{"compound": "Sb at the Σ19 (116)[1-10] symmetric tilt grain boundary in bcc Mo", "system": "most stable interstitial site, one solute atom per 0.61 nm²", "method": "r²SCAN", "remark": "this method missed its lab check", "energy change on moving the solute from a substitutional site in bulk Mo to the segregation site [eV]": -0.67}